Calculated properties

compound & case & functional & remark & ionization potential [eV] \\
\hline
Ge2SbAlS5 & 2D form, -1.6% biaxial strain in its plane & DFT-PBE & doubtful & 4.6 \\
MoO3 & 2D form, +2% biaxial strain in its plane & DFT-r2SCAN & - & 9.0 \\
B2PN & 2D form, +1.6% uniaxial strain along a shortest lattice vector & LAK & - & 5.4 \\
MoSSe & 2D form & WC & doubtful & 5.3 \\